Calculated properties

Within rev-vdW-DF2, an ultrathin sheet of CuSnO2 (#99) (2-layer) is found to have a cleavage energy of 0.27 J m⁻².
The (11-20) facet of RuNiAl4 (#166) (slab thickness = 6.1 Å) was studied in LDA, where its work function Φ equals 4.58 eV.
Within PBE, the (110) surface of SiSn (F-43m) (10.6 Å film, hydrogen-capped) is found to have an electron affinity (EA) of 3.47 eV.
The (100) facet of PbSnS2 (#12) (slab thickness = 20.6 Å) was studied in PBEsol, where its E_vac − E_VBM equals 4.23 eV.
Within PBEsol, Ta replacing W (TaW) in TiWCS (#187) (1 of 8 replaced) is found to have a ΔE_sub of -1.55 eV.
The (010) facet of GeSi2 (#44) (d_slab = 5.9 Å, hydrogen termination) was studied in PBE, where its E_vac − E_VBM equals 4.87 eV.
Within PBE+D3(BJ), the neutral P vacancy (VP) (site 1 of 2) in Al6P5N (#157) (36 atoms per supercell) is found to have a theoretical widest DOS gap near the Fermi level E_F of 1.236 eV and a theoretical E_LUMO − E_HOMO of 0.000 eV.
Within rVV10, an ultrathin sheet of TaSTe (#160) (4-layer) (remark: doubtful) is found to have a work function Φ of 4.98 eV.
When YBi (Fm-3m) is measured, the formation enthalpy is -44 kcal/mol (NaCl type). NaCl-type yttrium monobismuthide was studied in PBEsol (remark: doubtful: it includes the strain energy of another functional's geometry), where its formation enthalpy equals -0.97 eV per atom.
The (100) facet of Sc3GaN4 (#139) (slab thickness = 9.0 Å) was studied in PBE, where its ⟨d_NN⟩ equals 2.162 Å, its height difference between the highest and lowest nuclei in the film equals 6.701 Å and its min. internuclear distance equals 2.112 Å.
The (001) facet of GeSiO4 (#4) (slab thickness = 7.1 Å) was studied in PBE, where its E_vac − E_VBM equals 8.07 eV.
The (001) facet of palladium monosilicide (PdSi) (#198) (slab thickness = 9.8 Å) was studied in PBE, where its surface formation energy equals 0.59 J m⁻².
Within r²SCAN, Cu at a substitutional site (CuPd) in fcc palladium (12.5% Cu-doped) is found to have a density of electronic states g(E) within roughly 0.4 eV on either side of the Fermi level of 1.233 states/eV per atom.
An ultrathin sheet of Sn3SSe5 (#8) (1 monolayer) was studied in rev-vdW-DF2 (remark: doubtful), where its electron affinity (EA) equals 5.37 eV.
A (311) film of Al (about 11 Å thick, with Ti for the outermost Al) was studied in PBE, where its total magnetic moment per atom equals 0.20 μB per atom.
Within r²SCAN, Sn3PtSe2S6 (#166) (remark: doubtful: it includes the strain energy of another functional's geometry) is found to have an alloy formation enthalpy from the R-3m parent compounds Sn3PtS8 and Sn3PtSe8 of 12.19 meV atom⁻¹.
Within TPSS, InGa2Al3N6 (Cm) is found to have a theoretical widest DOS gap near the Fermi level E_F of 1.950 eV and a theoretical E_LUMO − E_HOMO of 1.950 eV.
Within r²SCAN, Hf2TiC3 (P-3m1) is found to have a formation enthalpy of -1.10 eV per atom.
Within PBEsol, Cs4SnGeCl12 (#166) is found to have an average volume per atom of 30.3 Å3/atom.
Within LDA, the (111) surface of Au (Fm-3m) (21.6 Å film) is found to have a density of electronic states g(E) within roughly 0.2 eV on either side of the Fermi level of 0.312 states/eV per atom.
Ga3PAsSb (#156) was studied in PET-OMAD-S (machine-learned potential), where its formation enthalpy equals -0.23 eV per atom.
SrCaMg2O8 (P-1) was studied in PBEsol, where its formation enthalpy equals -1.88 eV per atom.
In the lab, AlN (P63mc) shows an ionisation energy of 9.5 eV (air-exposed epitaxial film, unchanged after sputter and anneal, synchrotron ARUPS). Within LDA, the (10-10) facet of w-aluminium nitride (slab thickness = 10.8 Å) is found to have an E_vac − E_VBM of 5.90 eV.
In replacing Mo (InMo) (next to 6 S) in TaMo3S5Se3 (#156) (11.1% In-doped) was studied in LDA, where its net spin magnetization integrated over the cell equals 0.001 μB and its largest atomic spin magnetic moment equals 0.000 μB.